First-principles data

- AuNi2Zn (I-4m2, no. 119): HISS average DOS within approximately ±0.2 eV of the Fermi level 0.374 states/eV per atom, mean Fermi speed 6.673 10⁵ m/s
- CuAg (Pmmn, no. 59), same cell size and shape as AuAg: LDA average DOS within approximately ±0.2 eV of the Fermi level 0.288 states/eV per atom, mean Fermi speed 10.59 10⁵ m/s
- Hf4AlSiC2 (P-6m2), on the lattice of Ti4AlSiC2: HSE06 average DOS within approximately ±0.2 eV of the Fermi level 0.264 states/eV per atom
- WPt3 (Pmmm): HSE06 average DOS within approximately ±0.2 eV of the Fermi level 0.494 states/eV per atom, mean Fermi speed 7.071 10⁵ m/s
- LaNiGe2Sn (I4mm), on the lattice of LaPtGe2Sn: r²SCAN+rVV10 average DOS within approximately ±0.2 eV of the Fermi level 0.276 states/eV per atom
- α-Mg, uniaxially strained by -1.2% along [11-20]: r²SCAN+D3(BJ) average DOS within approximately ±0.2 eV of the Fermi level 0.352 states/eV per atom, mean Fermi speed 9.273 10⁵ m/s, ħω_p (directional average) 7.359 eV, ρ0λ averaged over transport directions 10.55 10⁻¹⁶ Ω m², ΔE vs. the undeformed cell 0.580 meV/atom, tension-positive uniaxial stress -0.772 GPa
- Pb2GeSn (R-3m, no. 166): TM average DOS within approximately ±0.2 eV of the Fermi level 0.198 states/eV per atom
- V2Fe (P-3m1), on the lattice of V2Ru: LDA average DOS within approximately ±0.2 eV of the Fermi level 0.777 states/eV per atom
- NbTa3Si2 (Fmm2, no. 42): GGA-PBEsol average DOS within approximately ±0.2 eV of the Fermi level 0.591 states/eV per atom, arithmetic mean of the Voigt and Reuss shear moduli 114.7 GPa, Young's modulus (Voigt–Reuss–Hill average) 293.4 GPa, ρ0λ averaged over transport directions 18.64 10⁻¹⁶ Ω m², Poisson's ratio (Voigt–Reuss–Hill average) 0.280, speed of sound (longitudinal, polycrystalline) 5.571 km/s
- hexagonal close-packed Rh: HSE06 average DOS within approximately ±0.2 eV of the Fermi level 1.326 states/eV per atom
- TiVCo2Sb2 (P-4m2): optB86b-vdW average DOS within approximately ±0.2 eV of the Fermi level 0.771 states/eV per atom, DOS spin polarization near EF 88.22 %, maximum local spin moment 1.111 μ_B
- BaScGa (P4/nmm): revTPSS average DOS within approximately ±0.2 eV of the Fermi level 0.499 states/eV per atom
- LaZn3 (Pmmn, no. 59), same cell size and shape as LaAl3: GGA-PBEsol average DOS within approximately ±0.2 eV of the Fermi level 0.855 states/eV per atom
- L21 MnFe2Ga (Fm-3m): r²SCAN (remark: not the ground state) average DOS within approximately ±0.2 eV of the Fermi level 0.831 states/eV per atom, mean Fermi speed 2.804 10⁵ m/s, DOS spin polarization near EF -41.59 %, maximum local spin moment 2.740 μ_B
- TaWAu8 (Cmmm, no. 65): GGA-PBEsol average DOS within approximately ±0.2 eV of the Fermi level 0.442 states/eV per atom, arithmetic mean of the Voigt and Reuss shear moduli 49.10 GPa, Young's modulus (Voigt–Reuss–Hill average) 135.9 GPa, Poisson's ratio (Voigt–Reuss–Hill average) 0.384, speed of sound (longitudinal, polycrystalline) 3.682 km/s, aggregate shear-wave velocity VS 1.600 km/s
- Cu2MoBr6 (R-3, no. 148): PBEsol+SOC average DOS within approximately ±0.2 eV of the Fermi level 0.738 states/eV per atom, maximum local spin moment 2.109 μ_B, maximum absolute m_orb over all atomic sites 0.031 μ_B